[r2SCAN] WC (P-6m2), WC-type structure, in shear on (10-11) along [-12-10], other stresses relaxed: stored elastic energy under 19.7% shear deformation = 296.8 meV per atom, stored elastic energy under 21% shear deformation = 327.9 meV per atom, stored elastic energy under 22.8% shear deformation = 368.6 meV per atom, stored elastic energy under 24.5% shear deformation = 407.0 meV per atom
[r2SCAN] InP (F-43m), ordered alloy with S on 1 of 8 P sites, neutral In8P7S cell of symmetry F-43m, in tension along [111], other stresses relaxed: deformation energy ΔE at 1% strain in tension = 0.6 meV per atom, deformation energy ΔE at 2.5% strain in tension = 3.8 meV per atom, deformation energy ΔE at 5% strain in tension = 15.6 meV per atom, deformation energy ΔE at 7.5% strain in tension = 35.7 meV per atom, deformation energy ΔE at 10% strain in tension = 63.1 meV per atom, deformation energy ΔE at 12.5% strain in tension = 96.6 meV per atom
[r2SCAN] WSi2 (I4/mmm), C11b structure, in tension along [111], other stresses relaxed (remark: past the first instability in r2SCAN): deformation energy ΔE at 19.7% strain in tension = 483.9 meV per atom, deformation energy ΔE at 20% strain in tension = 493.8 meV per atom
[r2SCAN] ZrC (Fm-3m), in tension along [110], other stresses relaxed (remark: past the first instability in r2SCAN): deformation energy ΔE at 15% strain in tension = 288.8 meV per atom, deformation energy ΔE at 17.5% strain in tension = 375.1 meV per atom, deformation energy ΔE at 20% strain in tension = 467.2 meV per atom, deformation energy ΔE at 22.5% strain in tension = 563.7 meV per atom, deformation energy ΔE at 25% strain in tension = 663.2 meV per atom, deformation energy ΔE at 27.5% strain in tension = 764.4 meV per atom
[r2SCAN] Si (Fd-3m), ordered alloy formed by replacing 1 out of every 16 Si atoms with N, neutral Si15N cell of symmetry R3m, in shear on (111) along [11-2], other stresses relaxed (remark: the cell distorts with no load, and only one orientation of that was followed): stored elastic energy under 15.8% shear deformation = 58.4 meV per atom, stored elastic energy under 16.2% shear deformation = 61.4 meV per atom
[r2SCAN] Cu (Fm-3m), ordered alloy formed by replacing 1 out of every 16 Cu atoms with Mn, neutral Cu15Mn cell of symmetry Im-3m, in tension along [110], other stresses relaxed: deformation energy ΔE at 1% strain in tension = 0.5 meV per atom, deformation energy ΔE at 2.5% strain in tension = 2.9 meV per atom, deformation energy ΔE at 5% strain in tension = 9.8 meV per atom, deformation energy ΔE at 6.2% strain in tension = 13.9 meV per atom, deformation energy ΔE at 6.9% strain in tension = 16.1 meV per atom, deformation energy ΔE at 7.5% strain in tension = 18.2 meV per atom
[r2SCAN] Mo2C (Pbcn), ζ-Fe2N-type structure, axes a < c < b, in tension along [001], other stresses relaxed (remark: past the first instability in r2SCAN): deformation energy ΔE at 15% strain in tension = 242.6 meV per atom, deformation energy ΔE at 17.5% strain in tension = 306.7 meV per atom, deformation energy ΔE at 20% strain in tension = 371.4 meV per atom, deformation energy ΔE at 22.5% strain in tension = 435.8 meV per atom, deformation energy ΔE at 25% strain in tension = 498.6 meV per atom, deformation energy ΔE at 27.5% strain in tension = 558.7 meV per atom
[r2SCAN] PtAl2 (Fm-3m), fluorite-type structure, in shear on (001) along [110], other stresses relaxed: stored elastic energy under 1.4% shear deformation = 0.5 meV per atom, stored elastic energy under 3.5% shear deformation = 3.2 meV per atom, stored elastic energy under 7% shear deformation = 12.7 meV per atom